Computed values

amorphous HfO2 surface with an OH density of 6.7 nm⁻², reaction O-H* + Hf(NEtMe)4 → O-Hf(NEtMe)3* + HNEtMe (Hf(NEtMe)4 = tetrakis(ethylmethylamido)hafnium) at a full inhibitor layer of butylphosphonic acid (bound by BuPO3H2 + OH* → PC4H10O3* + H2O; 3.3 per nm²), simulation cell cross-section 1.19 nm² by r²SCAN+rVV10 (remark: not checked against measurements; a structure isn't fully relaxed; from a constrained structure, not a true saddle; one patch of a glass that a learned potential made; other bonds change too) → ETS relative to the separated reactants 3.52 eV, activation energy from the adsorbed state 4.32 eV, shift of the transition-state energy by the inhibitor, inhibited less uninhibited surface, each at its best site 5.68 eV
SiO2 on Si0.5Ge0.5(001) with the in-plane lattice parameter of the Si0.5Ge0.5 fixed to that of Si, Si dangling bond (backed by two Si and one Ge, a model of the Pb1 centre) near the interface, 1.0 Å into the Si0.5Ge0.5 from interface 1, total charge 0, reaction: Si• + H2 → Si-H + H by r²SCAN + transition-state theory with a kT/h prefactor (remark: one path at one site in one model; the same calculation in HSE06 missed its lab check) → log10 of the zero-point-energy-corrected forward reaction frequency in Hz (s⁻¹) at 125 °C -1.0, log10 of the zero-point-energy-corrected forward reaction frequency in Hz (s⁻¹) at 400 °C 4.9